We ran r2SCAN meta-GGA on an iron atom occupying a copper lattice site in LaYAgCu (#99) (1 in 8) and found that its substitutional energy is 1.4 eV.
When a titanium atom occupying a tantalum lattice site in TaAl<sub>2</sub> (#62) (1 in 8) is calculated with HSE06 hybrid DFT, the substitutional energy is -0.5 eV.
We ran rVV10 on a lithium atom occupying an antimony lattice site (site 2 of 3) in SbTe (#164) (1 in 24) and found that its substitutional energy is -1.0 eV.
We ran DFT-LDA on an indium atom occupying a tin lattice site (site 2 of 3) in Sn<sub>5</sub>Te<sub>7</sub> (#164) (1 in 15) (remark: doubtful: it includes the strain energy of another functional's geometry) and found that its substitutional energy is -0.2 eV.
When a palladium atom occupying a niobium lattice site in 2H-NbS<sub>2</sub> (#194) (1 in 8) is calculated with SCAN (remark: doubtful: it includes the strain energy of another functional's geometry), the substitutional energy is 3.0 eV.
We ran HSE06 hybrid DFT on an aluminum atom occupying a silicon lattice site (next to 8 Mo and 2 Si) in tetragonal Mo<sub>5</sub>Si<sub>3</sub> (1 in 18) (remark: doubtful: it includes the strain energy of another functional's geometry) and found that its substitutional energy is 0.6 eV.
We ran DFT (PBEsol) on a lead atom occupying an indium lattice site (site 2 of 4) in In<sub>4</sub>NAs<sub>3</sub> (#4) (1 in 16) and found that its substitutional energy is 0.4 eV.
We ran DFT (PBEsol) on a boron atom occupying a lithium lattice site in ferroelectric LiTaO<sub>3</sub> (#161) (1 in 8) and found that its substitutional energy is 4.0 eV.